{"formula": "Al2BiLaO6", "sg": "#44", "xc": "GGA-PBEsol", "bulk modulus [GPa]": 183}
{"formula": "tetragonal platinous sulfide", "case": "ε_[100] = -0.5%, uniaxial", "xc": "BEEF-vdW", "calculated band gap [eV]": 0.28, "measured": "PtS (tetragonal, B17, P42/mmc): band gap = 0.64 eV (polycrystal, thermal gap, p-type)"}
{"formula": "CsCl-type InPd", "case": "ε_[110] = +0.8%, uniaxial", "xc": "HSE", "density of states within about 0.2 eV of the Fermi level [states/eV per atom]": 0.265, "mean Fermi velocity [10⁵ m/s]": 12.98, "energy relative to the unstrained cell [meV/atom]": 0.557, "uniaxial stress, positive in tension [GPa]": 1.103}
{"formula": "Sr2SeS5", "sg": "P1", "xc": "GGA-PBEsol", "bulk modulus [GPa]": 36}
{"formula": "Zn2Hg3Se5", "sg": "#160", "xc": "DFT-LDA", "volume [Å³ per atom]": 25.5}
{"formula": "alpha-cristobalite SiO2", "sg": "P41212", "case": "+1% uniaxial strain along [001]", "xc": "HSEsol", "calculated band gap [eV]": 7.37, "measured": "unstrained SiO2 (amorphous, fused silica): band gap = 9.0 eV (298 K)"}
{"formula": "ScSnTe", "sg": "P4/nmm", "case": "at 4 GPa", "xc": "r²SCAN+SOC", "volume [Å³ per atom]": 23.9}
{"formula": "InBa2O3Br", "sg": "#129", "case": "biaxial ε∥ = +2%, (001) plane", "xc": "r²SCAN", "lowest optical phonon at the zone centre (negative if imaginary) [cm⁻¹]": 37.84, "mean electronic relative permittivity": 4.008, "long-wavelength refractive index (mean over directions)": 2.002}